First-principles data

crystal  system  functional  remark  electronic adsorption energy ΔE_ads, exothermic negative [eV]
HCHO adsorbed on amorphous SiO2 with 4.1 OH per nm²  coverage 0.69 per nm², intact  ωB97M-V//r2SCAN+rVV10  the same calculation in r2SCAN+rVV10 missed its lab check; one small patch, and a learned potential made the glass; the surface is metastable, as it has a lower form; at best metastable, as a reacted form is lower in r2SCAN+rVV10  -0.71